Within HSE06 hybrid DFT, CoFe₂ (#164) is found to have a ΔHf of -0.27 eV atom⁻¹.

Pt₃CaB (#99) was studied in HSE06 hybrid DFT, where its ΔHf equals -0.79 eV atom⁻¹.

Within BEEF-vdW, Pt₂ZrHfS₈ (#12) (remark: doubtful: it relaxed to a cell whose proportions differ from the given one's by over 8%) is found to have a ΔHf of -1.00 eV atom⁻¹.

ZnPbAsSb (Cc) was studied in r2SCAN+rVV10, where its ΔHf equals -0.03 eV atom⁻¹.

Within r2SCAN meta-GGA, TaZrK₂O₆ (#225) is found to have a ΔHf of -2.80 eV atom⁻¹.

Within DFT-LDA, silver indium telluride (AgInTe₂) (#156) (remark: doubtful: it includes the strain energy of another functional's geometry) is found to have a ΔHf of -0.12 eV atom⁻¹. Experiment gives AgInTe2 (I-42d) a formation enthalpy of -123 kJ/mol.

Within r2SCAN+rVV10, Al₂CuNiPt₂ (#160) is found to have a ΔHf of -0.40 eV atom⁻¹.

Within MACE-MPA-0 (machine-learned potential), Pt₃NiLa₄Si₄ (#5) is found to have a ΔHf of -1.05 eV atom⁻¹.

Within RPA@r2SCAN, AuSiAs (R3m) is found to have a ΔHf of -0.05 eV atom⁻¹.

Within HSE06 hybrid DFT, AlGa₂InP₂As₂ (#8) is found to have a ΔHf of -0.48 eV atom⁻¹.

PSe₂S₃F (#1) was studied in BEEF-vdW (remark: doubtful: it relaxed to a cell whose proportions differ from the given one's by over 8%), where its ΔHf equals -0.41 eV atom⁻¹.

Within PET-OMAD-S (machine-learned potential), HfSiC₂ (#186) is found to have a ΔHf of -0.03 eV atom⁻¹.